According to r2SCAN meta-GGA, a cobalt dopant on an aluminum site (CoAl) in aluminum nitride (charge state -1, 3 unpaired electrons) has an on-site IFC of Co (softest axis) of 11.4 eV/Å², a middle eigenvalue of the on-site force-constant matrix of Co of 12.9 eV/Å² and an on-site spring constant k<sub>max</sub> of cobalt in the direction of greatest stiffness of 12.9 eV/Å².
At the HSE06 on r2SCAN+rVV10 geometries level, ZrO<sub>2</sub>:Ca (3.12 cat%) in the monoclinic P21/c phase with compensating V_O on 1.56% of sites (in-plane cell vectors of the polar phase's (111) plane scaled by +2% biaxial strain, own orientation of lowest energy, one special quasi-random Zr<sub>31</sub>CaO<sub>63</sub> cell) (remark: not checked against measurements) shows a total energy difference with respect to the Pca2_1 ferroelectric film of -11.2 meV per formula unit.
At the r2SCAN+rVV10 level, the reaction Si-O + HCl → Si-Cl + H-O of one molecule with one Si-O bond in fluorosilicate glass (SiOF) with 7 atomic percent fluorine (model composition Si<sub>36</sub>F<sub>8</sub>O<sub>68</sub>) (one typical bond, r = 1.6 Å, θ(Si–O–Si) = 136°, nearest neighbors of attacked Si: 3 O and 1 F, of leaving O: 2 Si) (remark: the glass is a bond-switching model) shows a ZPVE contribution to the reactant-complex energy (w.r.t. the infinitely separated molecule and glass) of 0.08 eV and a zero-point vibrational energy correction to the reaction energy (isolated molecule and bare glass as reactants) of 0.13 eV.
According to RPBE-D3//r2SCAN+rVV10, CH<sub>2</sub> on the hydroxylated (0001) face of alpha-phase Al<sub>2</sub>O<sub>3</sub> bearing 15.3 bridging OH nm⁻² (coverage 0.73 per nm², reacted: CH3 (with H from the surface, on O)) (remark: not checked against measurements; other products may be lower) has an E<sub>ads</sub> for reactive adsorption from the gas phase (negative if exothermic) of -3.89 eV.